DFT results

Measurements on GeO2 (amorphous) find a Poisson's ratio of 0.21, a longitudinal speed of sound of 3.61 km/s (290 K) and a Debye temperature of 307 K (from elastic constants, sound velocities). Measurements on GeO2 (amorphous, glass) find a Young's modulus of 43.3 GPa. Measurements on GeO2 (amorphous, vitreous) find a shear modulus of 18.1 GPa (298 K). Measurements on GeO2 (rutile, P42/mnm) find a transverse speed of sound of 4.9 km/s (298 K). GeO2 (C2/m) was studied in GGA-PBEsol, where its isotropic shear modulus μ (Hill approximation) equals 89.12 GPa, its polycrystalline Young's modulus (Hill) equals 230.8 GPa, its Poisson's ratio (Voigt–Reuss–Hill average) equals 0.295, its polycrystalline longitudinal elastic wave velocity v_l equals 7.253 km s⁻¹, its polycrystalline transverse sound velocity equals 3.914 km s⁻¹ and its Θ_D (elastic) equals 604.6 K.
Zn2ZrTiSn2O10 (Cm) was studied in GGA-PBEsol, where its enthalpy of formation equals -2.17 eV per atom.
A neutral tellurium-on-zinc antisite defect (site 2 of 2) in HgZnTe2 (C222) (24-atom cell) was studied in PBE0-1/3, where its calculated largest energy gap near the Fermi level equals 1.590 eV and its calculated energy gap between occupied and unoccupied states equals 1.590 eV.
PdPt3Sn8 (Pm-3m) was studied in GGA-PBEsol, where its polycrystalline transverse sound velocity equals 1.736 km s⁻¹ and its Θ_D (elastic) equals 206.4 K.